According to r2SCAN ΔSCF on r2SCAN+rVV10 geometries, a surface Zn atom (bonded to 4 O; 1.8 Å below the adsorbate-free surface's top heavy atom) beside intact adsorbed RuCp2 on bare amorphous InGaZnO4 (coverage 0.86 per nm²) (remark: its lab check passed, but had no case like this; one small patch, and a learned potential made the glass; a bond of the surface opens) has a ΔBE(Zn 2p3/2) vs. the substrate peak of 0.30 eV, an initial-state contribution to the Zn 2p3/2 core-level shift relative to the substrate peak of 0.23 eV and a core-hole screening contribution to the Zn 2p3/2 BE shift relative to the substrate signal of 0.07 eV.